Simulation summary

amorphous HfO2 with 6.7 OH/nm², full inhibitor layer of butanoic acid (bound by nPrCOOH + OH* → C4H7O2* + H2O), 1.19 nm² periodic slab, molecular surface concentration 5.0 nm⁻²; r²SCAN+rVV10 (remark: one patch of a glass that a learned potential made); diameter of the widest opening once the most weakly held molecule is removed 3.1 Å; fraction of the surface covered by the molecules' van der Waals spheres 0.97; diameter of the widest opening 0.7 Å; mean height of the molecules' top atoms above the surface 4.4 Å
Al(CH3CH(CH2)CH3)2Cl adsorbed on Al/Ni-terminated NiAl(110); optB88-vdW//rev-vdW-DF2 (remark: the same calculation in rev-vdW-DF2 missed its lab check); adsorption energy (negative if bound) -1.66 eV; formation energy (against Al(s), CH4(g), HCl(g) and H2(g)) 2.11 eV